First-principles data

crystal & theory & remark & atomic adsorption energy with respect to the isolated atom (negative means binding) [eV] \\
\hline
a single Co adatom on one layer of pseudomorphic Pd on Cu(100) & RPBE & the same calculation in r2SCAN+rVV10 missed its lab check on metal adatoms; the adatom is partly embedded, or the surface buckles under it; the added element's arrangement is assumed & -3.178 \\
single W adatom atop a coherently strained Ru monolayer on W(110) & RPBE & the same calculation in r2SCAN+rVV10 missed its lab check on metal adatoms; a lower site may have been missed; the adatom is metastable, as it's lower once it enters or rearranges the surface; the clean slab's structure differs between functionals; the added element's arrangement is assumed & -6.215 \\
adsorbed Na monomer on Si(100)-(2×1) with one H at each end of every surface dimer & HSE06+D3(BJ)//r2SCAN+rVV10 & the same calculation in r2SCAN+rVV10 missed its lab check on metal adatoms; may depend on the cell and k-mesh & -1.146 \\
single V atom adsorbed on Rh(100) & RPBE & the same calculation in r2SCAN+rVV10 missed its lab check on metal adatoms & -5.307 \\
isolated platinum adatom on the (111) surface of iridium subjected to 1.5% tensile biaxial strain & RPBE & the same calculation in r2SCAN+rVV10 missed its lab check on metal adatoms & -4.263 \\
single Fe atom adsorbed on Pd(111) & RPBE & the same calculation in r2SCAN+rVV10 missed its lab check on metal adatoms; the slab's magnetism may be an artefact & -3.506 \\
isolated Al adatom on Al(111) with 0.25 ML of Mo substituted into the surface layer & PBEsol & the same calculation in r2SCAN+rVV10 missed its lab check on metal adatoms; the added element's arrangement is assumed & -3.096 \\
one Ni adatom on adsorbate-free wurtzite ZnO(10-10) & PBEsol & the same calculation in r2SCAN+rVV10 missed its lab check on metal adatoms; the adatom is metastable, as it's lower once it enters or rearranges the surface & -2.850 \\
a single Pt adatom on Au(111) under 1.5% of biaxial compression & RPBE & the same calculation in r2SCAN+rVV10 missed its lab check on metal adatoms & -3.216 \\